Calculated properties

| Compound | Space group | System | Theory | Result |
|---|---|---|---|---|
| Cu$_3$PtNiSc$_3$ | P$\bar{6}$2c | - | DFT (PBEsol) | ΔH$_f$ -0.45 eV per atom |
| Pt$_4$Rh | R$\bar{3}$m | (10$\bar{1}$1) slab, 9.5 Å film | r2SCAN meta-GGA | workfunction 5.50 eV |
| NiPdZr$_2$Ge$_4$ | Pm | Si-for-Ge substitution (next to 3 Ge, 2 Ni, 2 Pd and 2 Zr), 1 in 16 | HSE06 hybrid DFT | electronic DOS in a window of about ±0.4 eV centered on the Fermi energy 0.270 states/eV per atom |
| InAg | Pmma | - | r2SCAN meta-GGA | electronic DOS in a window of about ±0.4 eV centered on the Fermi energy 0.277 states/eV per atom; enthalpy of mixing ΔH$_{mix}$ with respect to pure P63/mmc silver and P63/mmc indium -12.36 meV per atom |